PBEsol gives a (010)-oriented surface of HfZrO4 (space group P2_1/m, monoclinic) (7.1 Å thick layer) a surface formation energy of 1.14 J/m2.
PBE predicts that a (101)-oriented surface of TlSe (space group I4/mcm, tetragonal) (10.3 Å thick layer) (remark: doubtful: it includes the strain energy of another functional's geometry) has a surface formation energy of 0.26 J/m2.
r2SCAN predicts that a (010)-oriented surface of Ta2NbP3 (space group Amm2, orthorhombic) (6.6 Å thick layer) (remark: doubtful: it includes the strain energy of another functional's geometry) has a surface formation energy of 2.51 J/m2.
PBEsol predicts that a (11-20)-oriented surface of Cd2Zn3S3Se2 (space group R3m, rhombohedral) (5.9 Å thick layer) (remark: doubtful: it includes the strain energy of another functional's geometry) has a surface formation energy of 0.38 J/m2.